Q: What does r2SCAN+rVV10 give for Sn(NMe2)4 adsorbed on 4H-SiC(0001), with one OH on each top Si atom (coverage 1.02 per nm², intact) (remark: an idealized termination)?
A: The shortest O-H···N hydrogen bond length, from surface H to acceptor N is 1.90 Å, the maximum adsorption-induced Sn–N bond length change is 0.037 Å, the maximum adsorption-induced C–N bond length change is 0.016 Å and the maximum adsorption-induced C–H bond length change is -0.014 Å.

Task: estimate the r2SCAN+rVV10 result for tBuCOOH adsorbed on hydroxylated anatase TiO2(001), with 4.7 terminal OH per nm² (coverage 0.78 per nm², intact) (remark: the real surface's reconstruction is left out).
Answer: shortest H-bond length, O-H···O, measured from the adsorbate's H to the acceptor O 1.63 Å, maximum adsorption-induced C–O bond length change -0.050 Å and maximum adsorption-induced O–H bond length change 0.035 Å

Q: What does r2SCAN+rVV10 give for PhSH adsorbed on hydroxylated α-Al2O3(0001), with 15.3 bridging OH per nm² (coverage 0.73 per nm², intact)?
A: The min. d(H···O), H-bond with the adsorbed molecule's S-H as the donor is 2.16 Å, the maximum adsorption-induced S–H bond length change is 0.014 Å and the maximum adsorption-induced S–C bond length change is 0.011 Å.

Task: estimate the r2SCAN+rVV10 result for SiH2(NEt2)2 adsorbed on α-cristobalite SiO2(101) with 4.9 single silanols per nm² (coverage 0.61 per nm², intact).
Answer: shortest O-H···N hydrogen bond length, from surface H to acceptor N 1.84 Å, maximum adsorption-induced Si–N bond length change 0.029 Å, maximum adsorption-induced C–N bond length change 0.019 Å and maximum adsorption-induced Si–H bond length change -0.015 Å